First-principles data

[vdW-DF] Pb₃Zn₂Se₅ [R3m, rhombohedral]: computed energy gap = 0.98 eV
[DFT (LDA)] Ba₂Pb₃SnS₆ [C2, monoclinic]: computed energy gap = 1.14 eV
[hybrid DFT (HSE06)] PtAu [P4/mmm, tetragonal], 1/1 superlattice: computed energy gap = 0.00 eV [experiment: Au0.5Pt0.5 (alloy): band gap = 0 eV (metallic, no gap)]
[hybrid DFT (HSE06)] Pt₆MgAl [Fm3̄m, cubic]: computed energy gap = 0.00 eV
[HISS] Rb₂CaThO₄ [P2/m, monoclinic], biaxially strained by +1.2% in the (010) plane: computed energy gap = 5.25 eV
[GW (G0W0 from r²SCAN)] ScTaO₄ (scandium tantalate) [I4₁/a, tetragonal]: computed energy gap = 5.70 eV
[BLYP] ordered Mg₀.₄Cd₀.₆Se₀.₂Te₀.₈ [R3m, rhombohedral], biaxially strained by +2.4% in the (101̄0) plane: computed energy gap = 0.43 eV
[DFT (LDA)] Zr₄PdAu [P4/mmm, tetragonal]: computed energy gap = 0.00 eV
[LMBJ] CsAuCaTe₂ [Cmme, orthorhombic]: computed energy gap = 2.68 eV
[HISS] ScAl₄Sb₂P₃ [P1, triclinic]: computed energy gap = 2.08 eV
[hybrid DFT (HSE06)] SnO₂ (tin dioxide) [Pbca, orthorhombic], biaxially strained by +0.5% in the (001) plane: computed energy gap = 2.51 eV [experiment: unstrained SnO2 (P42/mnm): band gap = 3.5 eV (approximate)]
[HSEsol] Re2MoS4Se2 [P-6m2]: computed energy gap = 0.00 eV
[DFT-PBEsol] Cd3Zn4Te7 [R3m]: computed energy gap = 0.75 eV
[hybrid DFT (HSE06)] Zr3ZnIn2 [P4/mmm]: computed energy gap = 0.00 eV
[HSE12] CdCN₂ (cadmium cyanamide) [P2₁/c, monoclinic], in the unit cell of HgCN₂: computed energy gap = 3.31 eV
[TM] BaMg₃O₄ [Cmmm, orthorhombic]: computed energy gap = 2.17 eV